{"formula": "knock-on displacement of In in GaAs at a strain of +1.5%", "xc": "VASP (LDA)", "atomic displacement threshold energy (Ed) [eV]": 10.1, "formation energy of the Frenkel defect [eV]": 4.63, "barrier height for the return path [eV]": 0.304, "pair relaxation volume ΔV_rel [Å³]": -2.47}
{"formula": "knock-on displacement of Cd in InP at a strain of −2.5%", "xc": "PBEsol Born-Oppenheimer dynamics", "atomic displacement threshold energy (Ed) [eV]": 7.00}
{"formula": "knock-on displacement of Al in GaAs at a strain of +2.5%", "xc": "PBEsol Born-Oppenheimer dynamics", "atomic displacement threshold energy (Ed) [eV]": 6.99}
{"formula": "knock-on displacement of Hg in InP at a strain of −1.1%", "xc": "VASP (LDA)", "atomic displacement threshold energy (Ed) [eV]": 8.30, "critical electron energy for knock-on displacement [keV]": 507, "barrier height for the return path [eV]": 0.317, "pair relaxation volume ΔV_rel [Å³]": -12.5}
{"formula": "Ga knocked out of GaAs at +1% strain", "xc": "VASP (LDA)", "atomic displacement threshold energy (Ed) [eV]": 7.57, "barrier height for the return path [eV]": 0.318, "pair relaxation volume ΔV_rel [Å³]": -1.10}
{"formula": "knock-on displacement of Cd in GaP at a strain of +1%", "xc": "Our DFT code (PBE, frozen lattice)", "atomic displacement threshold energy (Ed) [eV]": 8.72, "critical electron energy for knock-on displacement [keV]": 336, "formation energy of the Frenkel defect [eV]": 6.91, "barrier height for the return path [eV]": 1.81}
{"formula": "knock-on displacement of germanium in germanium at a strain of +2%", "xc": "VASP (LDA)", "atomic displacement threshold energy (Ed) [eV]": 6.90, "barrier height for the return path [eV]": 0.488, "pair relaxation volume ΔV_rel [Å³]": -0.572}
{"formula": "knock-on displacement of Tl in InP at a strain of −2%", "xc": "VASP (LDA)", "atomic displacement threshold energy (Ed) [eV]": 11.2, "formation energy of the Frenkel defect [eV]": 4.77, "barrier height for the return path [eV]": 0.426, "pair relaxation volume ΔV_rel [Å³]": -14.8}
{"formula": "knock-on displacement of Cd in GaSb at a strain of −2%", "xc": "PBEsol Born-Oppenheimer dynamics", "atomic displacement threshold energy (Ed) [eV]": 5.45}
{"formula": "Tl knocked out of GaAs at +2% strain", "xc": "VASP (LDA)", "atomic displacement threshold energy (Ed) [eV]": 10.7, "formation energy of the Frenkel defect [eV]": 4.93, "barrier height for the return path [eV]": 0.143, "pair relaxation volume ΔV_rel [Å³]": 0.199}
{"formula": "knock-on displacement of Hg in GaAs at a strain of −2.5%", "xc": "PBEsol Born-Oppenheimer dynamics", "atomic displacement threshold energy (Ed) [eV]": 6.12}
{"formula": "Sn knocked out of GaAs at +2% strain", "xc": "VASP (LDA)", "atomic displacement threshold energy (Ed) [eV]": 11.0, "formation energy of the Frenkel defect [eV]": 5.31, "barrier height for the return path [eV]": 0.412, "pair relaxation volume ΔV_rel [Å³]": 2.53}
{"formula": "knock-on displacement of Tl in GaP at a strain of +2%", "xc": "VASP (LDA)", "atomic displacement threshold energy (Ed) [eV]": 12.8, "critical electron energy for knock-on displacement [keV]": 704, "formation energy of the Frenkel defect [eV]": 6.22, "pair relaxation volume ΔV_rel [Å³]": 1.13}
{"formula": "In knocked out of InP at −2.5% strain", "xc": "VASP (LDA)", "atomic displacement threshold energy (Ed) [eV]": 11.1, "barrier height for the return path [eV]": 0.621, "pair relaxation volume ΔV_rel [Å³]": -15.3}
{"formula": "Sn recoil in Ge under −2% strain", "xc": "VASP (LDA)", "atomic displacement threshold energy (Ed) [eV]": 12.3, "barrier height for the return path [eV]": 1.26, "pair relaxation volume ΔV_rel [Å³]": -9.67}
{"formula": "knock-on displacement of Sn in InSb at a strain of −1.1%", "xc": "VASP (LDA)", "atomic displacement threshold energy (Ed) [eV]": 7.25, "critical electron energy for knock-on displacement [keV]": 302, "barrier height for the return path [eV]": 0.826, "pair relaxation volume ΔV_rel [Å³]": -25.9}
{"formula": "knock-on displacement of Ga in InP at a strain of −2%", "xc": "VASP (LDA)", "atomic displacement threshold energy (Ed) [eV]": 8.52, "formation energy of the Frenkel defect [eV]": 4.43, "barrier height for the return path [eV]": 0.578, "pair relaxation volume ΔV_rel [Å³]": -9.81}
{"formula": "knock-on displacement of Hg in AlAs at a strain of −2.5%", "xc": "PBEsol Born-Oppenheimer dynamics", "atomic displacement threshold energy (Ed) [eV]": 6.34}
{"formula": "knock-on displacement of thallium in InAs", "xc": "VASP (LDA)", "atomic displacement threshold energy (Ed) [eV]": 8.58, "critical electron energy for knock-on displacement [keV]": 527, "barrier height for the return path [eV]": 0.449, "pair relaxation volume ΔV_rel [Å³]": -13.3}
{"formula": "knock-on displacement of Sn in InAs at a strain of +1%", "xc": "VASP (LDA)", "atomic displacement threshold energy (Ed) [eV]": 9.15, "barrier height for the return path [eV]": 0.673, "pair relaxation volume ΔV_rel [Å³]": -7.19}
{"formula": "In knocked out of InAs at −0.5% strain", "xc": "VASP (LDA)", "atomic displacement threshold energy (Ed) [eV]": 8.57, "critical electron energy for knock-on displacement [keV]": 337, "formation energy of the Frenkel defect [eV]": 3.59, "barrier height for the return path [eV]": 0.528}
{"formula": "knock-on displacement of Hg in InSb at a strain of +1.5%", "xc": "VASP (LDA)", "atomic displacement threshold energy (Ed) [eV]": 4.37, "critical electron energy for knock-on displacement [keV]": 307, "barrier height for the return path [eV]": 0.163, "pair relaxation volume ΔV_rel [Å³]": -16.1}
{"formula": "knock-on displacement of Hg in InAs at a strain of −2%", "xc": "VASP (LDA)", "atomic displacement threshold energy (Ed) [eV]": 7.22, "barrier height for the return path [eV]": 0.333, "pair relaxation volume ΔV_rel [Å³]": -19.8}
{"formula": "knock-on displacement of aluminum in AlN", "xc": "Our DFT code (PBE, frozen lattice)", "atomic displacement threshold energy (Ed) [eV]": 23.5, "critical electron energy for knock-on displacement [keV]": 235, "formation energy of the Frenkel defect [eV]": 18.3, "barrier height for the return path [eV]": 5.18}
{"formula": "Tl knocked out of InSb at −1% strain", "xc": "VASP (LDA)", "atomic displacement threshold energy (Ed) [eV]": 6.62, "critical electron energy for knock-on displacement [keV]": 433, "formation energy of the Frenkel defect [eV]": 2.18, "barrier height for the return path [eV]": 0.736}